In,Nb:HfO2, orthorhombic Pbcn, 3.12% In + 3.12% Nb on cation sites, zero stress, one Hf30InNbO64 special quasirandom structure (SQS) by r2SCAN+rVV10 (remark: not checked against measurements) → energy relative to the polar Pca21 phase 57.1 meV per formula unit
XeF2 adsorbed at the a-Al2O3 surface with an F density of 7.2 per nm², coverage 0.90 per nm², reacted: split into Xe (unbound) and 2 × F (on Al), 2 Xe-F bonds opened by ωB97M-V//r2SCAN+rVV10 (remark: not checked against measurements; one small patch, and a learned potential made the glass; the surface is metastable, as it has a lower form; other products may be lower) → reactive adsorption energy from the gas (negative if exothermic) -3.23 eV
otherwise H-covered (0001) surface of 4H-SiC, reaction CH3Cl(g) → CH3* + Cl* (dissociative adsorption) at two neighbouring top atoms (bare Si and bare Si), 0.98 nm² surface cell by rev-vdW-DF2//r2SCAN+rVV10 (remark: r2SCAN+rVV10 missed its lab check on barriers; a spin crossing wasn't calculated; its electronic state is in doubt) → transition-state energy (relative to the separated reactants) -0.31 eV
gaseous IrI(CO), name: carbonyliodoiridium by r2SCAN-D4//ωB97X-D3(BJ) (remark: not checked against measurements; a ground state's spin is unsure; probably a little low, as the bonds to iodine come out too short) → vertical electron affinity 3.03 eV
wurtzite-structure GaN containing 16.7 at.% zinc and 16.7 at.% zirconium relative to total cations, (0001) thin film under 0% biaxial strain, one quasirandom Ga32Zn8Zr8N48 supercell by DFT-PBEsol (remark: not checked against measurements) → electromechanical coupling kt² 8.5 %
a-InGaZnO4 (cooling rate 270 K/ps), O atom (bonded to 2 Ga and 1 Zn; 3.09 Å from the defect) at interstitial H (charge -1; as H on metal; nearest metals Ga at 1.5 Å, Zn at 2.5 Å, In at 2.6 Å, Zn at 2.9 Å and In at 3.3 Å) by DFT-r2SCAN (remark: such values missed their lab check; a learned potential made the glass; usually not the lowest form at this charge) → quadrupole coupling C_Q of ¹⁷O 5.60 MHz, field-gradient asymmetry η 0.71
clean GaN(11-20), reaction Ge (adatom) + Ga (top layer) → Ge (top layer) + Ga (adatom) (an adatom's exchange into the top layer), 1.14 nm² cell by transition-state theory on r2SCAN+rVV10 (remark: not checked against measurements) → log10 of the rate constant of crossing the barrier in s⁻¹ (700 °C) 6.6, log10 of the rate constant of crossing the barrier in s⁻¹ (900 °C) 7.7, log10 of the rate constant of crossing the barrier in s⁻¹ (1100 °C) 8.5
the reaction NbCl5* + Si* → NbCl4* + SiCl* on Si-terminated NbSi2(10-12) by r2SCAN+rVV10//rev-vdW-DF2 (remark: the same calculation in rev-vdW-DF2 missed its lab check; the saddle has no imaginary mode on a rigid slab) → activation barrier from the separately adsorbed reactants 1.04 eV
short-circuited capacitor of tetragonal P4mm BaTiO3(001) with VN(001) electrodes, 17 cation planes thick, ending in TiO2, rock-salt VN strained to fit the film, abrupt single-domain model, planes counted from the interface that the polarization points away from by r2SCAN+rVV10 (remark: not checked against measurements) → mean cation Bader charge in cation plane 7 2.29 e, mean cation Bader charge in cation plane 8 1.56 e, mean cation Bader charge in cation plane 9 2.29 e, mean cation Bader charge in cation plane 10 1.56 e, mean cation Bader charge in cation plane 11 2.29 e, mean cation Bader charge in cation plane 12 1.56 e
reaction Ru(CH2CHCHCH2)(CO)3(g) + 2 H2(g) → Ru(s) + 3/2 C2H4(g) + 3 CO(g) + CH4(g) by RPBE//rev-vdW-DF2 (remark: this method missed its lab check, putting depositions too far uphill) → electronic reaction energy 1.01 eV, reaction free energy with each gas at 1 bar (200 °C) -0.85 eV, reaction free energy with each gas at 1 bar (300 °C) -1.26 eV, reaction free energy with each gas at 1 bar (400 °C) -1.65 eV
(10-10) surface of fluorinated wurtzite-type ZnO, 11.9 F atoms/nm², reaction Zn(Me2amd)* + F* → Zn vacancy + ZnF(Me2amd)(g) (Me2amd = N,N'-dimethylacetamidinate) at a top Zn atom (originally bonded to 4 F and 1 O), 1.34 nm² surface cell by rev-vdW-DF2//r2SCAN+rVV10 (remark: not checked against measurements; the surface is metastable, as it has a lower form) → desorption energy of the etch product 2.55 eV
bare diamond(100), with symmetric dimers (2×1), removal of one surface atom as C(g), 1.01 nm² surface cell by rev-vdW-DF2//r2SCAN+rVV10 (remark: not checked against measurements; an upper bound; its electronic state is in doubt; r2SCAN+rVV10's magnetism here may be an artefact) → removal energy (at the easiest site found, with any ligands taken from the surface) 10.45 eV
zinc blende ZnO with Mg on 25% of the cation sites, stress-free, one quasi-random Zn36Mg12O48 cell by r2SCAN+rVV10 → volume per cation site 23.40 Å³
N atom with a dangling bond and two back bonds to Si near the boundary between nitridated SiO2 and the (001) Si substrate, 2.0 Å from interface 2 on the amorphous SiO2 side by DFT-HSE06 (remark: one site in one model; this method missed its lab check) → isotropic N-14 hyperfine coupling of the atom with the most spin (charge state 0) 24.8 MHz
amorphous SiOCN with 11% H (modelled as Si40O40N18C10H14), one H2O molecule, at one cell's bottleneck, in a ring of 9 Si, 2 C, 2 N and 5 O atoms, centred 2.24 Å from the nearest atom of the undisturbed glass, closest contact O to H 2.26 Å, at the transition state by r2SCAN+rVV10 (remark: the glass is a bond-switching model; for the intact gas, which may also react with the glass) → harmonic wavenumber of the guest with the glass held still (highest mode) 3830 cm-1, harmonic wavenumber of the guest with the glass held still (2nd highest mode) 3730 cm-1, harmonic wavenumber of the guest with the glass held still (3rd highest mode) 1610 cm-1, harmonic wavenumber of the guest with the glass held still (4th highest mode) 440 cm-1, harmonic wavenumber of the guest with the glass held still (5th highest mode) 350 cm-1, harmonic wavenumber of the guest with the glass held still (6th highest mode) 280 cm-1
pristine p(2×2)-reconstructed Ge(100) with buckled dimers, C atom (bonded to 3 H and N; one of 2 alike) of intact adsorbed SiMe3(NMe2), θ = 0.78 nm⁻² by r2SCAN on r2SCAN+rVV10 geometries → Bader charge of C (ground state) 0.23 e, Bader charge of C (with the core hole, counting its charge) -0.81 e, adsorbate's gain of Bader electrons with the core hole (which overstates the charge transfer) 0.21
Co(s) in P63/mmc, etch reaction Co(s) + 2 HCl(g) + 2 CO(g) → CoCl2(CO)2(g) + H2(g) by RPBE//r2SCAN+rVV10 (remark: only r2SCAN+rVV10 has a lab check's verdict; another spin state is close in energy) → overall reaction energy per atom removed -0.75 eV
aqueous species Fe(C2H7O7P2)(OH)(H2O)4⁺, octahedral, sextet, ligand bound by 1 phosphoryl O, protonated at alcohol O and phosphoryl O ×3; ligand, in any protonation state: 1-hydroxyethane-1,1-diphosphonate by B3LYP-D4/C-PCM with no outer waters → bond length from Fe to the ligand's phosphoryl O 1.910 Å, bond length from Fe to hydroxide 1.899 Å, shortest bond length from Fe to water 2.086 Å, longest bond length from Fe to water 2.139 Å
elementary step Al(CH3)BrCl* → AlBrCl* + CH3* on Al3Sc(111) with mixed Al/Sc termination by r2SCAN+rVV10//rev-vdW-DF2 (remark: this method puts whole depositions too far uphill) → reaction energy (each species adsorbed separately) 0.28 eV
H at an interstitial site in amorphous In-Zn oxide (In:Zn = 1:1 at. ratio), charge state +1, H forms a hydroxyl on an O with two Zn neighbours (1.90, 2.03 Å) and one In (2.35 Å), nearest other O 1.71 Å from H by DFT-r2SCAN (remark: a learned potential made the glass; this method's wavenumbers just missed their lab check) → harmonic O-H stretch wavenumber 2983 cm-1, O-H bond length 1.002 Å, Bader charge of H 0.63 e
the gas-phase dissociative electron attachment e⁻ + SiHMe(OEt)2 → SiH(OEt)2 + CH3⁻ by CCSD(T)//ωB97X-D3(BJ) (remark: not checked against measurements) → thermochemical threshold energy at 0 K 4.00 eV
dissociation of Mo(HCl)(NH)Cl4* into Mo(NH)Cl4* and HCl* on Mo/N-terminated β-Mo2N(001) by harmonic transition-state theory on RPBE//rev-vdW-DF2 → log10 of the forward rate constant in s⁻¹ (200 °C) 5.1, log10 of the forward rate constant in s⁻¹ (300 °C) 6.3, log10 of the forward rate constant in s⁻¹ (400 °C) 7.2, log10 of the backward rate constant in s⁻¹ (300 °C, per site at unit coverages) -6.5
vacant O site in amorphous In–Ga–Zn oxide (In:Ga:Zn = 1:3:2), number of atoms: 168, sample index: 6 by DD-PBE0 (remark: a learned potential made the glass; not checked against measurements) → transition level below conduction band (+2/0, between each charge's most stable site) 0.56 eV
amorphous Si3N4 with surface densities of 4.3 NH2 and 4.3 NH per nm², reaction C2H3O2* + H2 → AcOH + H* at a full inhibitor layer of acetic acid (bound by AcOH + NH2* → C2H3O2* + NH3; 4.3 per nm²), cell footprint 1.16 nm², gas pressure set to 10 Pa by transition-state theory on rev-vdW-DF2//r2SCAN+rVV10 (remark: r2SCAN+rVV10 missed its lab check on layers' densities and losses; its edge-sharing tetrahedra may be unusually reactive; one patch of a glass that a learned potential made; the loss may only thin the layer; the slab has a lower form) → log10 of the net rate per site in s⁻¹, ignoring competing reactions (150 °C) -21.1, log10 of the net rate per site in s⁻¹, ignoring competing reactions (250 °C) -16.8, log10 of the net rate per site in s⁻¹, ignoring competing reactions (350 °C) -13.8, log10 of the net rate per site in s⁻¹, ignoring competing reactions (450 °C) -11.7
antipolar orthorhombic (Pbca) Hf0.5Zr0.5O2 with Ga on 12.5% of the cation sites and Ta on 12.5% of the cation sites, stress-free, one quasi-random Hf12Zr12Ga4Ta4O64 cell by r2SCAN+rVV10 → mean Bader charge of Ga 2.02 e, mean Bader charge of Hf 2.73 e, mean Bader charge of Zr 2.69 e, mean Bader charge of Ta 3.04 e, mean Bader charge of O -1.33 e
a-InZnO (In:Zn = 1:5), Zn atom (bonded to 4 O; to 5 O without the defect; 2.36 Å from the defect) at an O vacancy holding one H (charge -1; as H on metal; the missing O was bonded to 4 Zn; nearest metals Zn at 1.8 Å, Zn at 1.9 Å, Zn at 2.4 Å, Zn at 2.6 Å and Zn at 3.2 Å) by LAK on r2SCAN geometries (remark: such values missed their lab check; a learned potential made the glass; it may ionize in a larger cell; metals trap two of the electrons, and in HSE06 such forms are almost never as stable as charge +1) → quadrupole coupling C_Q of ⁶⁷Zn -18.0 MHz
adsorbed CHCHCHCCH on Si-terminated NiSi2(111) by rev-vdW-DF2 → net Bader charge on the adsorbate -2.24 e, work function change on adsorption (one adsorbate per 1.15 nm²) -0.37 eV, highest harmonic wavenumber of the adsorbate 3031 cm-1
first transition state in the aqueous cleavage of the Si-O bond of Si(OH)2F-OSi(OH)3 (a cluster model of SiO2) by water (helped by H2PO4⁻), 3 further explicit waters, etchant at 1 mol/L, associative path; at this point: Si-O forms by ωB97M-V/SMD//B3LYP-D4 → Si-O Wiberg bond order (bond to the leaving group) 0.70, intrinsic atomic orbital charge on the central Si 1.96 e, intrinsic atomic orbital charge on the leaving O -1.02 e, Si-O Wiberg bond order (forming bond) 0.24
molybdenite (MoS2) in P63/mmc, No. 194, Ta atom occupying a Mo lattice site (Ta_Mo), best-case growth conditions for incorporation, μ_Ta = -3.19 eV and μ_Mo = -2.54 eV with the elemental standard states as zero by r2SCAN+rVV10 with HSE06 band edges (remark: not checked against measurements) → formation energy with Fermi level at valence band top (charge -1) 0.25 eV, formation energy with Fermi level in mid gap -0.49 eV
a C dangling bond (backed by three Si) near the interface of SiO2 on the polar faces of 4H-SiC (model 3), 0.7 Å into the 4H-SiC from interface 2, the C face, (000-1), of 4H-SiC against SiO2, total charge 0, reaction: C• + H2 → C-H + H by LC-ωPBE (remark: one path at one site in one model; the same calculation in HSE06 missed its lab check) → forward barrier 0.37 eV, reverse barrier 0.40 eV, reaction energy (final less initial state) -0.03 eV
gaseous benzaldehyde, C atom (bonded to H and 2 C; C-C 1.38 to 1.39 Å; one of 2 alike), gas phase, single molecule by r2SCAN ΔSCF on r2SCAN+rVV10 geometries → core-level C 1s binding energy (from the vacuum level, calibrated to one measured line) 290.73 eV, core-level C 1s binding-energy shift (relative to C bonded to 4 H in gaseous CH4) -0.11 eV, initial-state part of the C 1s shift (relative to C bonded to 4 H in gaseous CH4) 1.24 eV, final-state (screening) part of the C 1s shift (relative to C bonded to 4 H in gaseous CH4) -1.35 eV
GeSi3 in P-4m2, No. 115, P atom occupying a Ge lattice site (P_Ge), ordered alloy by DFT-HSE06 (remark: a further charge may be stable; this method missed its lab check) → highest stable charge 1 e, lowest stable charge 0.00 e